Al2O3 on Ga-terminated GaAs(001), added Mg atom (bonded to 3 O at 1.94 to 2.02 Å and 1 As at 2.48 Å; 0.2 Å into the amorphous Al2O3 from the interface) at a Ga dangling bond (backed by two As and one O) with Mg in place of the Ga (charge +2; 0.2 Å into the amorphous Al2O3 from the interface) in a stack; HSE06 ΔSCF (remark: atoms' shifts narrowly missed their lab check; one small model of the interface; includes a wider rearrangement of the stack; atoms move off their sites; the defect has rebonded away from its first site); core-level Mg 2p binding energy (from the valence band maximum of GaAs, calibrated to one measured line): 49.83 eV